Simulation summary

rMS-RPBEl gives tetragonal FeNiPt2 in P4/mmm ((001)-plane biaxial strain: -0.75%) a density of electronic states g(E) within roughly 0.2 eV on either side of the Fermi level of 0.650 states/eV per atom, an average band velocity magnitude at E_F of 4.190 10⁵ m/s, a spin polarization near E_F of -54.79 %, a largest single-site spin moment (m_max) of 3.340 μ_B, an energy relative to the unstrained structure of 1.719 meV atom⁻¹ and an average in-plane stress (σ_xx + σ_yy)/2 (tensile > 0) of -2.656 GPa.

r²SCAN predicts that tetragonal GeMn2Sn in I4mm ((001)-plane biaxial strain: +2%) has a density of electronic states g(E) within roughly 0.2 eV on either side of the Fermi level of 0.742 states/eV per atom, an average band velocity magnitude at E_F of 1.340 10⁵ m/s, an energy relative to the unstrained structure of 9.916 meV atom⁻¹ and an average in-plane stress (σ_xx + σ_yy)/2 (tensile > 0) of 5.022 GPa.

r²SCAN predicts that MnRh2Ga in Fm-3m has a density of electronic states g(E) within roughly 0.2 eV on either side of the Fermi level of 0.592 states/eV per atom, an average band velocity magnitude at E_F of 3.246 10⁵ m/s, a spin polarization near E_F of 61.73 %, a G_Hill of 92.96 GPa, a Young's modulus (Voigt–Reuss–Hill average) of 240.5 GPa and a C11 of 283.7 GPa.

r²SCAN predicts that monoclinic CuPt in C2 (remark: doubtful: the k-mesh, or the interpolation on it, may be too coarse) has a density of electronic states g(E) within roughly 0.2 eV on either side of the Fermi level of 0.615 states/eV per atom.